Calculated properties

LDA gives CsAcS2 (P63/mmc) a lowest zone-center optical phonon frequency (negative if imaginary) of 31.29 1/cm, a direction-averaged optical dielectric constant of 4.808, a n_avg (long-wavelength limit, mean over directions) of 2.193 and a refractive index difference n_e − n_o of -0.144.
PBEsol gives AlB4P4Sb (I-4) a total (electronic + ionic) dielectric constant of 11.5.
PBEsol gives TiCu₂Sn (I4/mmm) (fixed TiPd₂Sn cell) an average DOS within approximately ±0.2 eV of the Fermi level of 0.835 states/eV per atom, an average electron speed at the Fermi level of 3.155 10⁵ m/s, a ħω_p (directional average) of 4.166 eV, an intraband plasma energy for polarisation parallel to the basal plane of 4.191 eV, a c-axis Drude plasma frequency of 4.114 eV and a mean ρ_0 × λ over crystal directions of 11.45 10⁻¹⁶ Ω m².
r2SCAN+D3(BJ) gives SnSe2 (R-3m) a crystal density of 5.728 g cm⁻³, a mean distance to the closest neighbouring atom of 2.711 Å, a unit cell dimension a of 3.825 Å, a lattice parameter c of 18.99 Å and a minimum distance from Sn to any other atom of 2.711 Å. Measurements on SnSe2 (trigonal, P-3m1) find a density of 6.01 g/cm³.
TM gives Sc₃GeSe₂ (Immm) (uniaxial strain ε = -1.5% along [100]) an average DOS within approximately ±0.2 eV of the Fermi level of 0.329 states/eV per atom, an E(ε) − E(0) of 1.796 meV per atom and a uniaxial stress (tension positive) of -1.710 GPa.
TASK predicts that CdMnTe₂ (Pmm2) (remark: not the ground state) has a magnetic moment per atom of 1.25 μ_B/atom.
HSE06 predicts that Rb2AcYTeS3 (Pm) has a calculated energy gap of 2.80 eV.
MACE-MPA-0 (machine-learned potential) gives MnFeNiGa (F4̄3m) (at p = 2.5 GPa) a mean atomic volume of 11.9 Å3/atom.